Computed values

a-InGaZnO4 cooled at a rate of 3 × 10¹² K/s, In atom (neighbours O at 2.08, 2.08, 2.10, 2.17 and 2.24 Å; nearest metal Zn at 2.89 Å), defect-free, melt-quenched sample 1
functional: LAK ΔSCF on r²SCAN geometries
remark: not checked against measurements; a learned potential made the glass
In 3d core-level binding energy shift relative to the In average in the defect-free film: 0.23 eV